First-principles data

V4S5 [C2/m]
functional: r²SCAN
atomic volume: 17.5 Å³ per atom